First-principles data

Within DFT (r2SCAN), aluminum orthotantalate (AlTaO$_{4}$) [I4$_{1}$md, No. 109] is found to have a 3p orbital population per Al atom (occupied states) of 0.6, a band center ε_3p − E$_{VBM}$ of occupied Al states of -4.44 eV, a 5d orbital population per Ta atom (occupied states) of 2.3, a band center ε_5d − E$_{VBM}$ of occupied Ta states of -4.38 eV, a 2p orbital population per O atom (occupied states) of 5.0 and a band center ε_2p − E$_{VBM}$ of occupied O states of -3.00 eV.
Al2 Ti5 [C2/m, No. 12] was studied in DFT (r2SCAN), where its first-neighbor distance r(Ti–Ti) equals 2.79 Å and its closest Ti–Al contact distance equals 2.82 Å.
CoSnS [P21/c] was studied in DFT (r2SCAN), where its ⟨V$_{Bader}$⟩(Co) equals 11.7 Å^3, its ⟨V$_{Bader}$⟩(Sn) equals 19.6 Å^3 and its ⟨V$_{Bader}$⟩(S) equals 18.3 Å^3.
Al3 Au1 Zr3 [Cmcm, No. 63] was studied in DFT (r2SCAN), where its shear modulus equals 62.0 GPa, its Young's modulus (Y) equals 159 GPa, its ν equals 0.28, its mass per unit volume equals 6.80 g/cm3, its bulk modulus (K) equals 121 GPa and its A^U equals 2.1.
Br1 Cl1 Hg2 [I4mm, No. 107] was studied in r2SCAN+rVV10 shifted to the HSE06 gap, where its index of refraction at 589 nm for light polarized perpendicular to the c-axis equals 2.19 and its refractive index n$_{c}$ at 589 nm equals 2.92.
Cu2 La1 Pt3 [P6/mmm, No. 191] was studied in DFT (r2SCAN), where its CIELAB lightness equals 82, its CIELAB a* equals -1, its b* equals 4 and its chroma (C*$_{ab}$) equals 4.
FeB-type YNi [Pnma] was studied in DFT (r2SCAN), where its spectral width of the hyperbolic regime equals 0.00 eV and its absorptive part ε$_{2}$ of the interband dielectric function averaged from 800 to 2500 nm equals 39.
Mn1 Np1 O5 Sr1 [P$\bar{1}$, No. 2] was studied in r2SCAN+U, where its electron effective mass equals 3.00 m₀.
lanthanum monogermanide (LaGe) [Cmcm, No. 63] was studied in DFT (r2SCAN), where its 5d orbital population per La atom (occupied states) equals 2.2, its centre of gravity of the occupied La 5d states with respect to the Fermi energy equals -1.91 eV, its 4f orbital population per La atom (occupied states) equals 0.1, its centre of gravity of the occupied La 4f states with respect to the Fermi energy equals -1.64 eV, its 4s orbital population per Ge atom (occupied states) equals 1.3 and its centre of gravity of the occupied Ge 4s states with respect to the Fermi energy equals -8.43 eV.
Within DFT (r2SCAN), C1 N3 S4 Y8 [R$\bar{3}$m, No. 166] is found to have an average volume per atom of 18.0 Å³/atom.
Within DFT (r2SCAN), F3 Sr1 [Cmcm, No. 63] is found to have an average Bader charge of Sr of 1.74 e and an average Bader charge of F of -0.58 e.
PdPt7 [Fm-3m] was studied in DFT (r2SCAN), where its 11 component of the elastic stiffness tensor in Voigt notation equals 314 GPa, its 12 component of the elastic stiffness tensor in Voigt notation equals 224 GPa and its 44 component of the elastic stiffness tensor in Voigt notation equals 72.4 GPa.
CuNpCl5 [C2/c] was studied in r2SCAN+rVV10, where its net magnetization equals 0.43 μ_B/atom.
Within DFT (r2SCAN), C15 ScFe$_{2}$ is found to have a CIELAB lightness of 81, a CIELAB a* of 3, a b* of 6 and a chroma (C*$_{ab}$) of 6.
Within DFT (r2SCAN), FrLiCm$_{2}$O$_{4}$ [Cmcm, No. 63] is found to have a principal EFG component V$_{zz}$ at the Fr site of 22.7 ×10²¹ V/m², an EFG asymmetry parameter η at the Fr site of 0.50, a principal EFG component V$_{zz}$ at the Li site of 0.23 ×10²¹ V/m², an EFG asymmetry parameter η at the Li site of 0.20, a magnitude of C$_{Q}$(Li) of 0.218 MHz and a highest-frequency Li NQR line of 0.110 MHz.
CrTi3S6 [P-31c] was studied in DFT (r2SCAN), where its average Bader charge of Cr equals 1.30 e, its average Bader charge of Ti equals 1.75 e and its average Bader charge of S equals -1.09 e.
Bi1 Sb1 Y2 [R$\bar{3}$m, No. 166] was studied in r2SCAN+rVV10, where its 11 component of the elastic stiffness tensor in Voigt notation equals 112 GPa, its 12 component of the elastic stiffness tensor in Voigt notation equals 31.7 GPa, its 13 component of the elastic stiffness tensor in Voigt notation equals 45.5 GPa, its 33 component of the elastic stiffness tensor in Voigt notation equals 98.2 GPa, its 44 component of the elastic stiffness tensor in Voigt notation equals 53.8 GPa and its 14 component of the elastic stiffness tensor in Voigt notation equals 19.3 GPa.
C$_{12}$H$_{14}$BrCuN$_{2}$ [P$\bar{1}$, No. 2] was studied in r2SCAN+rVV10, where its 2p orbital population per N atom (occupied states) equals 3.2, its band center ε_2p − E$_{VBM}$ of occupied N states equals -5.69 eV, its 1s orbital population per H atom (occupied states) equals 0.6, its band center ε_1s − E$_{VBM}$ of occupied H states equals -6.63 eV, its 3d orbital population per Cu atom (occupied states) equals 9.7 and its band center ε_3d − E$_{VBM}$ of occupied Cu states equals -0.96 eV.
O24 Ru4 Sr11 [I4$_{1}$/a, No. 88] was studied in r2SCAN shifted to the HSE06 gap, where its index of refraction at 589 nm for light polarized perpendicular to the c-axis equals 3.03 and its refractive index n$_{c}$ at 589 nm equals 3.22.
Within DFT (r2SCAN), quartz-type boron orthophosphate is found to have an electron mass m* in the basal (ab) plane of 0.56 m₀ and an effective mass of electrons along the crystallographic c axis of 0.55 m₀.
Within DFT (r2SCAN), Al4 Cu15 Zn1 [P4/mmm, No. 123] is found to have a ρλ product along the least favorable axis of 8.50 ×10⁻¹⁶ Ω m².
I1 Nd3 S8 Si2 [C2/c, No. 15] was studied in DFT (r2SCAN), where its shear modulus equals 24.1 GPa, its Young's modulus (Y) equals 62.9 GPa, its ν equals 0.30, its mass per unit volume equals 4.29 g/cm3, its bulk modulus (K) equals 52.2 GPa and its A^U equals 0.73. Measurements on I1 Nd3 S8 Si2 (C2/c) find a density of 4.405 g/cm³ (single crystal, calculated from the X-ray cell).
Within DFT (r2SCAN), B2 Ru5 Ta2 Ti1 [P4/mbm, No. 127] is found to have a formation energy from the elements of -0.66 eV/atom.
Al1 Ni1 Pd1 Zn1 [P4mm, No. 99] was studied in DFT (r2SCAN), where its spectral width of the hyperbolic regime equals 0.00 eV and its absorptive part ε$_{2}$ of the interband dielectric function averaged from 800 to 2500 nm equals 18.